With r2SCAN meta-GGA, we obtain for interstitial H in loosely packed, low-density amorphous InGaZnO4 (4.75 g/cm³) (N = 168 atoms, sample 1) (remark: a learned potential made the glass; the activation energy is too high, to judge by measurements) a long-range migration enthalpy Em from the ground-state site, q = +1 of 1.15 eV.